DFT results

With r2SCAN+rVV10, we obtain for the band of the rock of CH3 bonded to Ga (the higher in wavenumber of 2 such; one mode per cell) at the reacting site after the step GaMe3 → GaMe2* + Me* on pristine Ru(0001) (1.0 nm² cell) (remark: not checked against measurements; the product may have lower forms) an IR band intensity per simulation cell (electric field along the surface normal) of 31 km/mol.
Calculations on the band of the rock of CH3 bonded to Si (mixed with the antisymmetric Si-C stretch of CH3 bonded to Si; the 3rd highest in wavenumber of 3 such; one mode per cell) at the reacting site before the step O-H* + O-SiMe2(NMe2)* → (O)2SiMe2* + HNMe2 (earlier: SiMe2(NMe2)2 binds at O-H and loses NMe2 as HNMe2) on OH-terminated amorphous InGaZnO₄ (6.9 OH nm⁻²) (1.2 nm² cell) with rev-vdW-DF2 (remark: not checked against measurements; one small patch, and a learned potential made the glass) yield an IR band intensity per simulation cell (electric field along the surface normal) of 0.4 km/mol.
Calculations on the band of the antisymmetric Sn-O stretch of O bonded to Mo and three Sn (mixed with the Sn-O stretch of O bonded to Mo and Sn; the lower in wavenumber of 2 such; one mode per cell) at the reacting site after the step MoO2Cl2 → MoO2Cl* + Cl* on bare (110) surface of rutile SnO₂ (1.3 nm² cell) with rev-vdW-DF2 (remark: not checked against measurements; the product may have lower forms) yield an IR band intensity per simulation cell (electric field along the surface normal) of 0.2 km/mol.
Calculations on the band of the skeletal bend at Ru bonded to six C and O (mixed with the skeletal bend at C bonded to O and Ru; skeletal bend at CH bonded to two C and Ru; one mode per cell) at the reacting site after the step Ru(chd)(CO)3 → Ru(chd)(CO)2* + CO (chd = 1,3-cyclohexadiene) on α-cristobalite SiO2(101) with 4.9 single silanols per nm² (1.6 nm² cell) with rev-vdW-DF2 (remark: not checked against measurements; the product may have lower forms) yield an IR band intensity per simulation cell (electric field along the surface normal) of 7.9 km/mol.
Calculations on the band of the wag of PH2 bonded to Si (one mode per cell) at the reacting site after the step PH3(g) → PH2* + H* (at two neighbouring top atoms (bare Si and bare Si)) on otherwise H-terminated Si(111) (1.2 nm² cell) with r2SCAN+rVV10 (remark: not checked against measurements; the product may have lower forms) yield an IR band intensity per simulation cell (electric field along the surface normal) of 0.2 km/mol.
Calculations on the band of the symmetric C-H stretch of CH3 bonded to Si (3 modes per cell) at the reacting site after the step SiMe3(NMe2) → SiMe3* + NMe2* on bare InP(110) (1.5 nm² cell) with DFT (PBEsol) (remark: not checked against measurements; the product may have lower forms; rough, from few k-points) yield an IIR per cell (in-plane, x + y) of 58 km/mol.
Calculations on the band of the rock of NH2 bonded to Si (the 3rd highest in wavenumber of 3 such; one mode per cell) at the reacting site after the step N-H* + Hf(NEtMe)4 → N-Hf(NEtMe)3* + HNEtMe on (0001) face of beta-Si₃N₄ carrying 6.0 NH₂ sites and 6.0 NH sites per nm² (1.5 nm² cell) with rev-vdW-DF2 (remark: not checked against measurements; the product may have lower forms) yield an IR band intensity per simulation cell (electric field along the surface normal) of 0.4 km/mol.
Calculations on the band of the rock of CH3 bonded to N (the highest in wavenumber of 3 such; one mode per cell) at the reacting site after the step SiMe3* → SiMe2* + Me* (earlier: SiMe3(NMe2) dissociates at its bond to NMe2) on pristine Ir(111) (1.0 nm² cell) with DFT (PBEsol) (remark: not checked against measurements; the product may have lower forms) yield an IR band intensity per simulation cell (electric field along the surface normal) of 0.7 km/mol.
Calculations on the band of the O-H stretch of weakly hydrogen-bonded OH bonded to Hf and three Mg (the lower in wavenumber of 2 such; one mode per cell) at the reacting site after the step O-H* + Hf(NMe2)4 → O-Hf(NMe2)3* + HNMe2 on (111) surface of MgO, hydroxylated with 13.1 bridging OH per nm² (0.9 nm² cell) with DFT (PBEsol) (remark: not checked against measurements; the product may have lower forms) yield an IR band intensity per simulation cell (electric field along the surface normal) of 0.4 km/mol.
Calculations on the band of the wag of NH2 bonded to Ga (4 modes per cell) at the reacting site before the step N-H* + HfCl4 → N-HfCl3* + HCl on GaN(101̄0) with 1 ML NH₂ atop surface Ga and 1 ML H atop surface N (one per site) (1.0 nm² cell) with DFT (PBEsol) (remark: not checked against measurements; rough, from few k-points) yield an IIR per cell (in-plane, x + y) of 400 km/mol.
With r2SCAN+rVV10, we obtain for the band of the rock of CH3 bonded to Si (mixed with the antisymmetric Si-C stretch of CH3 bonded to Si; the 3rd highest in wavenumber of 3 such; 2 modes per cell) at the reacting site after the step O-H* + SiMe3(NMe2) → O-SiMe3* + HNMe2 on hydroxylated (11̄02) face of α-Al₂O₃ with 4.1 singly coordinated and 4.1 multiply coordinated OH groups per nm² (1.2 nm² cell) (remark: not checked against measurements; the product may have lower forms) an IR band intensity per simulation cell (electric field along the surface normal) of 0.1 km/mol.
Calculations on the band of the bend of OH bonded to two Hf (the higher in wavenumber of 2 such; one mode per cell) at the reacting site before the step O-H* + AlMe3 → O-AlMe2* + CH4 on hydroxylated monoclinic HfO2(-111), with 2.3 terminal OH and 2.3 bridging OH per nm² (1.3 nm² cell) with r2SCAN+rVV10 (remark: not checked against measurements) yield an IR band intensity per simulation cell (electric field along the surface normal) of 0.4 km/mol.
With rev-vdW-DF2, we obtain for the band of the antisymmetric N-C stretch of CH3 bonded to N (mixed with the rock of CH3 bonded to N; one mode per cell) at the reacting site after the step SiMe3(NMe2) → SiMe3* + NMe2* on pristine Au(111) (1.2 nm² cell) (remark: not checked against measurements; the real surface's full reconstruction is left out; the product may have lower forms) an IR band intensity per simulation cell (electric field along the surface normal) of 0.0 km/mol.
Calculations on the band of the C-H stretch of CH bonded to two C and Ru (5 modes per cell) at the reacting site after the step RuCp2 → Ru(C5H5)* + C5H5* on pristine Cu(111) (0.9 nm² cell) with rev-vdW-DF2 (remark: not checked against measurements; the product may have lower forms) yield an IR band intensity per simulation cell (electric field along the surface normal) of 1.8 km/mol.
Calculations on the band of the rock of CH3 bonded to C (mixed with the bend of CH bonded to two C and three Mo; bend of CH bonded to two C, Mo and Pt; one mode per cell) at the reacting site after the step Pt(MeCp)Me3 → Pt(MeCp)Me2* + Me* on pristine Mo(110) (1.1 nm² cell) with r2SCAN+rVV10 (remark: not checked against measurements; other bonds also changed, which the equation doesn't show; the product may have lower forms) yield an IR band intensity per simulation cell (electric field along the surface normal) of 0.0 km/mol.